Computed values

formula, space group, theory, result
ScGa2, Cmmm, r2SCAN meta-GGA, "ħω_p (intraband, unscreened) 4.87 eV; minimum principal-axis bare plasma energy ħω_p,min 4.36 eV; lowest plasmon energy 14.49 eV; localised surface plasmon Q factor (−ε1/ε2) for 633 nm light 0.14; solar-weighted absorptance of an optically thick sample 37 %; T_vis of a 10 nm film 18 %"
Mo2V3W3, No. 71, r2SCAN meta-GGA, "ħω_p (intraband, unscreened) 6.74 eV; minimum principal-axis bare plasma energy ħω_p,min 5.80 eV; lowest plasmon energy 12.19 eV; localised surface plasmon Q factor (−ε1/ε2) for 633 nm light 0.08; solar-weighted absorptance of an optically thick sample 35 %; T_vis of a 10 nm film 17 %"
Ge2NdPd, No. 63, r2SCAN meta-GGA, "ħω_p (intraband, unscreened) 4.59 eV; minimum principal-axis bare plasma energy ħω_p,min 3.31 eV; lowest plasmon energy 15.38 eV; solar-weighted absorptance of an optically thick sample 42 %; T_vis of a 10 nm film 27 %; width of the energy range where the principal components of Re ε differ in sign 0.00 eV"
AuCo2FeN, No. 123, r2SCAN meta-GGA, "ħω_p (intraband, unscreened) 3.68 eV; minimum principal-axis bare plasma energy ħω_p,min 3.50 eV; lowest plasmon energy 10.69 eV; solar-weighted absorptance of an optically thick sample 47 %; T_vis of a 10 nm film 25 %; width of the energy range where the principal components of Re ε differ in sign 0.00 eV"
La6P2STe3, No. 12, r²SCAN+rVV10, "ħω_p (intraband, unscreened) 2.91 eV; minimum principal-axis bare plasma energy ħω_p,min 2.24 eV; lowest plasmon energy 1.65 eV; above-plasmon transparency window width 0.00 eV; solar-weighted absorptance of an optically thick sample 60 %; T_vis of a 10 nm film 70 %"
InSb2Zn2, No. 139, r²SCAN+rVV10, "ħω_p (intraband, unscreened) 5.46 eV; minimum principal-axis bare plasma energy ħω_p,min 3.98 eV; lowest plasmon energy 13.38 eV; solar-weighted absorptance of an optically thick sample 41 %; T_vis of a 10 nm film 22 %; width of the energy range where the principal components of Re ε differ in sign 0.04 eV"
Ag2AuSn, No. 119, r2SCAN meta-GGA, "ħω_p (intraband, unscreened) 6.22 eV; minimum principal-axis bare plasma energy ħω_p,min 5.73 eV; lowest plasmon energy 10.05 eV; localised surface plasmon Q factor (−ε1/ε2) for 633 nm light 0.67; solar-weighted absorptance of an optically thick sample 27 %; T_vis of a 10 nm film 22 %"
Ag2Al3Zn, No. 194, r2SCAN meta-GGA, "ħω_p (intraband, unscreened) 6.38 eV; minimum principal-axis bare plasma energy ħω_p,min 5.34 eV; lowest plasmon energy 13.07 eV; localised surface plasmon Q factor (−ε1/ε2) for 633 nm light 1.0; solar-weighted absorptance of an optically thick sample 20 %; T_vis of a 10 nm film 14 %"
Ir2NbW, No. 123, r2SCAN meta-GGA, "ħω_p (intraband, unscreened) 7.67 eV; minimum principal-axis bare plasma energy ħω_p,min 7.45 eV; lowest plasmon energy 13.87 eV; solar-weighted absorptance of an optically thick sample 37 %; T_vis of a 10 nm film 14 %; width of the energy range where the principal components of Re ε differ in sign 0.00 eV"
Ge4In4Sr3, No. 71, r2SCAN meta-GGA, "ħω_p (intraband, unscreened) 3.48 eV; minimum principal-axis bare plasma energy ħω_p,min 2.67 eV; lowest plasmon energy 11.84 eV; localised surface plasmon Q factor (−ε1/ε2) for 633 nm light 0.12; solar-weighted absorptance of an optically thick sample 39 %; T_vis of a 10 nm film 19 %"
Sr2In3Ga, Cm, r2SCAN meta-GGA, "ħω_p (intraband, unscreened) 2.81 eV; minimum principal-axis bare plasma energy ħω_p,min 2.33 eV; lowest plasmon energy 11.24 eV; solar-weighted absorptance of an optically thick sample 42 %; T_vis of a 10 nm film 13 %; width of the energy range where the principal components of Re ε differ in sign 0.00 eV"
CdLi4Pt2Zn, No. 115, r2SCAN meta-GGA, "ħω_p (intraband, unscreened) 5.84 eV; minimum principal-axis bare plasma energy ħω_p,min 5.74 eV; lowest plasmon energy 7.13 eV; localised surface plasmon Q factor (−ε1/ε2) for 633 nm light 1.2; solar-weighted absorptance of an optically thick sample 28 %; T_vis of a 10 nm film 36 %"